DFT results

compound  system  method  remark  closest-contact distance between adsorbate C and surface Hf atoms not bonded to each other [Å]
benzene adsorbed on fluorinated monoclinic HfO2(-111), with 18.3 F per nm²  molecular adsorption, coverage 0.76 nm⁻²  r²SCAN+rVV10  the surface is metastable, as it has a lower form  3.88